Calculated properties

r²SCAN predicts that substitutional Ca on the Zr site (CaZr) in zirconium silicate (I41/amd) has a shortest Ca–O bond length, q = 0 of 2.17 Å, an off-centre displacement of the Ca atom at charge 0 of 0.20 Å, a shortest Ca–O bond length, q = -1 of 2.19 Å, an off-centre displacement of the Ca atom at charge -1 of 0.08 Å, a shortest Ca–O bond length, q = -2 of 2.24 Å and an off-centre displacement of the Ca atom at charge -2 of 0.00 Å.